Computed values

Compound	Space group	System	Method	Remark	Result
orthorhombic CaIrAu	#74	-	r²SCAN	-	bulk modulus 131 GPa
(11-20) trigonal Pt2Al3 surface	#164	6.3 Å film	rMS-RPBEl	doubtful	work function 4.62 eV
Nb2MoVS8	Pmm2	As substituting for S (next to 1 Mo and 2 Nb), 6.25% As	HSE06+D3(BJ)	-	largest spin moment on one atom 1.475 μB
γ-InSe	R3m	sheet, 2 layers	r²SCAN+D4	-	cleavage energy 0.20 J/m2